Simulation summary

We ran GGA-PBEsol on Lu2C [R-3m] (on the lattice of Y2C) and found that its elastic Debye temperature is 215.5 K.

We ran HSE06 on tetragonal ZnTiGa2 [P4/mmm, tetragonal] and found that its elastic constant C13 is 60.90 GPa, its elastic constant C33 is 226.2 GPa, its elastic constant C44 is 66.69 GPa, its Poisson's ratio (Hill average) is 0.230, its longitudinal speed of sound in a polycrystal is 5.542 km/s and its transverse speed of sound in a polycrystal is 3.284 km/s.

When tetragonal NiAu3In [I4mm, tetragonal] (under biaxial strain of +1% in the (100) plane) is calculated with r²SCAN, the theoretical band gap is 0.00 eV.

We ran HSE06 on monoclinic Li8WSe3O16 [P2, monoclinic] and found that its density is 4.371 g/cm³, its mean distance to the nearest neighbour is 1.819 Å, its lattice constant a is 5.888 Å, its lattice constant b is 5.890 Å, its lattice constant c is 8.023 Å and its β of the conventional cell is 90.64 °.

When Na2CdBr4 [Cmmm] is calculated with HSE06, the volume is 30.1 Å³ per atom.

When orthorhombic Ga7N3P3As [Imm2, orthorhombic] is calculated with GGA-PBEsol, the volume is 16.2 Å³ per atom.

We ran GGA-PBEsol on Co2Ni3Pd3 [P2/m] (-2% uniaxial strain along [010]) and found that its density of states within about 0.2 eV of the Fermi level is 1.140 states/eV per atom, its spin polarisation near the Fermi level is -66.89 %, its largest spin moment on one atom is 1.832 μB, its energy relative to the unstrained cell is 4.004 meV/atom and its uniaxial stress, positive in tension is -5.611 GPa.

We ran GGA-PBEsol on tetragonal Mn3Pt2Pd5 [P4/mmm, tetragonal] and found that its density is 12.50 g/cm³, its mean distance to the nearest neighbour is 2.672 Å, its lattice constant a is 2.791 Å, its lattice constant c is 18.53 Å and its mean distance from the Mn site to its 12 nearest neighbours is 2.698 Å.

We ran HSE06 on tetragonal FePt6Cu [P4/mmm, tetragonal] and found that its density of states within about 0.2 eV of the Fermi level is 0.504 states/eV per atom, its spin polarisation near the Fermi level is 4.70 % and its largest spin moment on one atom is 3.794 μB.

When CdHfPd2 [Fm-3m] is calculated with HSE06, the bulk modulus is 147 GPa.

We ran PET-OMAD-S (machine-learned potential) on rhombohedral Hf2GaC [R3m, rhombohedral] and found that its elastic constant C44 is 78.66 GPa, its Poisson's ratio (Hill average) is 0.239, its longitudinal speed of sound in a polycrystal is 4.584 km/s, its transverse speed of sound in a polycrystal is 2.686 km/s and its elastic Debye temperature is 352.0 K.

When In2Br3I3 [P-6] (at 3 GPa) is calculated with HSE06+D3(BJ), the theoretical smallest direct gap is 2.405 eV.